Simulation summary

Formula  Space group  Functional  Calculated largest energy gap near the Fermi level [eV]  Calculated energy of the lowest unoccupied state relative to the highest occupied state [eV]
ordered Ga0.25Al0.75As0.625Sb0.375  No. 8  HSE12  1.057  1.057